triclinic Th₃Si(P₂O₇)₄ (space group P1) | r²SCAN, of the electrons alone, at long wavelengths | index of refraction (n) 1.641 | refractive index anisotropy (Δn) 0.008
monoclinic Rb₄Cd₅O₇ (space group C2/c) | r2SCAN meta-GGA | formation energy per atom -1.25 eV/atom
Pb3TiO6 (space group R3) | r²SCAN, of the electrons alone, at long wavelengths | index of refraction (n) 2.321 | refractive index anisotropy (Δn) 0.241
orthorhombic Li₂HgOF₂ (space group Cmc2₁) | r2SCAN meta-GGA | lowest principal piezoelectric d coefficient (E ∥ polar axis) -1.0 pC/N | largest squared coupling factor of the thickness-shear mode 5.3 % | largest thin-film transverse piezoelectric coefficient e31,f 0.30 C/m² | highest thin-film figure of merit for energy harvesting (e31,f²/ε) 1.6 GPa
monoclinic SrRh₂SnO₆ (space group C2/m), temperature: 300 | Boltzmann equation in PET-MAD, on a structure that the potential relaxed and DFT didn't | direction-averaged lattice thermal conductivity at room temperature from the phonon BTE with a machine-learning interatomic potential 11.32 W m⁻¹ K⁻¹ | maximum directional lattice thermal conductivity κ_lat at room temperature (BTE with MLIP force constants) 16.18 W m⁻¹ K⁻¹ | min. principal κL (300 K, BTE, MLIP) 4.64 W m⁻¹ K⁻¹ | κL,max/κL,min at room temperature (MLIP, BTE) 3.49 | directionally averaged lattice thermal conductivity κL of the isotopically pure crystal at room temperature from the phonon BTE with an ML potential 11.50 W m⁻¹ K⁻¹ | mode-averaged relative phonon linewidth ⟨Γ/ω⟩ (MLFF + BTE, 300 K) 0.9 %
tetragonal CdAu₂O₄ (space group I4₁/a) | r2SCAN meta-GGA | formation energy per atom -0.59 eV/atom
ZnIn2S4 (space group P63mc) | r²SCAN+rVV10 | CBM effective mass 0.18 mₑ
LiOH (space group I41/acd) | r2SCAN meta-GGA | magnetic moment per atom 0.00 Bohr magnetons per atom
monoclinic MnGe₃Te₄ (space group Pm) | r²SCAN+rVV10 | density 6.22 g/cc | energy relative to competing phases 41 meV/atom | atomization energy per atom 3.36 eV/atom
rhombohedral Mg₂TiSiO₆ (space group R3) | r2SCAN meta-GGA (remark: without LO-TO splitting) | maximum zone-center phonon frequency (no LO-TO splitting) 739 1/cm
monoclinic Sr₃WO₆ (tristrontium tungstate) (space group P2₁/c) | DD-r²SCANH with spin-orbit coupling | lowest direct band-to-band transition energy minus band gap in DD-r2SCANH 0.19 eV
cubic YbPt₄Ge₁₂ (space group Im3̄) | r2SCAN meta-GGA | magnetic moment per atom 0.00 Bohr magnetons per atom